crystal; space group; case; functional; lowest optical phonon frequency at Γ (imaginary shown as negative) [cm-1]
SnSiO₄; Cmmm, #65; +2.4% biaxial strain in the (001) plane, other dimensions held; rigid-ion Morse (force field); -234.9
LaAlH₆; R3̄m, #166; -; DFT-PBE; -121.6
B₂Al₂N₃P; Pmm2, #25; -; PET-OMAD-S (machine-learned potential); 97.69
NbSi₃C₄; P3m1, #156; -; MACE-MPA-0 (machine-learned potential); -48.20
AlOCl; Pmmn, #59; -; r2SCAN+rVV10; 131.5
ZrGeSiN₄; Cm, #8; -; PET-OMat-S+D3(BJ) (machine-learned potential); 27.28
Ga₄Al₃As₇; Cm, #8; Cm order with 48% unlike pairs; GFN1-xTB (tight binding); 50.70
GeBi₂Se₂Te₂; Pmm2, #25; -; PET-OMAD-S (machine-learned potential); -111.3